DFT results

Q: What does PBE give for the (010) face of monoclinic magnesium tin oxide (MgSn2O3) in P2_1/m, #11 (4.0 Å film)?
A: The valence band maximum below the vacuum level is 4.83 eV.

Task: estimate the optB88-vdW result for the (100) face of orthorhombic vanadium niobium oxide (VNbO4) in Imm2, #44 (4.0 Å film).
Answer: valence band maximum below the vacuum level 4.29 eV

Q: What does LDA give for a freestanding sheet of tungsten sulfide (WS2)?
A: The valence band maximum below the vacuum level is 5.97 eV.

Task: estimate the HSE06 result for the (110) face of zinc-blende InN (14.3 Å film).
Answer: valence band maximum below the vacuum level 5.79 eV